Calculated properties

Al2PbS4 in Cccm, valence-band holes; r2SCAN + SOC; thermopower S with 1e+18 carriers/cm³ at 900 K: 769 μV K⁻¹; thermopower S with 1e+19 carriers/cm³ at 900 K: 571 μV K⁻¹; thermopower S with 1e+20 carriers/cm³ at 900 K: 373 μV K⁻¹; thermopower S with 1e+21 carriers/cm³ at 900 K: 182 μV K⁻¹
orthorhombic dicadmium stannate, CB electrons; r2SCAN + SOC; thermopower S with 1e+18 carriers/cm³ at 900 K: -420 μV K⁻¹; thermopower S with 1e+19 carriers/cm³ at 900 K: -231 μV K⁻¹; thermopower S with 1e+20 carriers/cm³ at 900 K: -83 μV K⁻¹
thallium lead triiodide (TlPbI3) in Cmcm, valence-band holes; HSE06 + SOC; thermopower S with 1e+18 carriers/cm³ at 900 K: 707 μV K⁻¹; thermopower S with 1e+19 carriers/cm³ at 900 K: 509 μV K⁻¹; thermopower S with 1e+20 carriers/cm³ at 900 K: 313 μV K⁻¹; thermopower S with 1e+21 carriers/cm³ at 900 K: 129 μV K⁻¹
SnTe2S6 in C2/m, holes; r2SCAN + SOC (remark: The undoped crystal's own electrons and holes change the coefficient by 10 μV/K or more up to 10¹⁸ per cm³ at 600 K and up to 10¹⁹ at 900 K, and the second set's often at heavier doping and lower temperature too. Those values hang on the gap, and on giving electrons and holes the same relaxation time. r2SCAN usually makes a gap too narrow. HSE06 gives these bands a gap of 1.13 eV); thermopower S with 1e+18 carriers/cm³ at 900 K: 10 μV K⁻¹; thermopower S with 1e+19 carriers/cm³ at 900 K: 518 μV K⁻¹; thermopower S with 1e+20 carriers/cm³ at 900 K: 371 μV K⁻¹; thermopower S with 1e+21 carriers/cm³ at 900 K: 174 μV K⁻¹